Calculated properties

4H-carborundum, magnesium dopant on a silicon site adjacent to a silicon-on-carbon antisite defect, 4H polytype, charge +3, spin 1/2, on the quasi-cubic site of C and the quasi-cubic site of Si, about Cs symmetry, nucleus: C with 4 Si at 1.91 to 1.93 Å and 1 Mg at 2.52 Å, 1.91 Å from the atom with the most spin, mean of 2 alike; PBEsol on HSE06 geometries; isotropic ¹³C hyperfine coupling constant 14.1 MHz; axial component b of the carbon-13 hyperfine tensor (A∥ = a + 2b) 3.02 MHz; net spin within the atom's Voronoi cell 0.031 electrons
cubic diamond (carbon), nitrogen on a lattice site adjacent to a carbon vacancy, charge 0, spin 1/2, about Cs symmetry, nucleus: C with 3 C at 1.49 to 1.51 Å, 2.68 Å from the atom with the most spin; hybrid DFT (HSE06) (remark: may be spin-contaminated); isotropic ¹³C hyperfine coupling constant -176 MHz; axial component b of the carbon-13 hyperfine tensor (A∥ = a + 2b) -53.5 MHz; net spin within the atom's Voronoi cell -0.518 electrons; net s-electron spin within the atom's projector augmented-wave sphere -0.034 electrons; p-projected spin magnetization within the atom's PAW sphere -0.302 electrons